First-principles data

RhSi (space group No. 62), V_Si–He complex, He coordinated by 4 Rh; r2SCAN; lowest of the three local vibrational mode energies of He (host atoms fixed): 38 meV; He vibrational energy ħω (middle of three modes, frozen host lattice): 47 meV; ħω_max of the three He modes (fixed host): 55 meV
CoSi (space group No. 198), V_Co–He complex, 7 Si and 6 Co around the helium atom; r2SCAN; lowest of the three local vibrational mode energies of He (host atoms fixed): 81 meV; He vibrational energy ħω (middle of three modes, frozen host lattice): 81 meV; ħω_max of the three He modes (fixed host): 88 meV
Ta2N (space group P-31m), He trapped at a vacancy of Ta, He next to 3 N; r2SCAN; lowest of the three local vibrational mode energies of He (host atoms fixed): 47 meV; He vibrational energy ħω (middle of three modes, frozen host lattice): 63 meV; ħω_max of the three He modes (fixed host): 76 meV